Compound, Space group, System, Method, Computed bandgap [eV]
half-Heusler TiPtGe, F-43m, +2% uniaxial strain along [111], WC, 0.81